Compound, Space group, System, Method, Surface energy γ [J/m2]
TiNbN₂, No. 141, "(001) slab, 4.3 Å slab", DFT (PBEsol), 1.43